Computed values

## Ag2HgSI2 in No. 36
r2SCAN+D4 results
formation energy: -0.28 eV per atom

## Fe3Co4H in I4/mmm
DFT (PBE) results
calculated density: 8.18 g cm⁻³
ΔE vs. competing phases: 55 meV per atom
E_coh per atom: 4.63 eV per atom
DOS(EF): 0.71 per eV per atom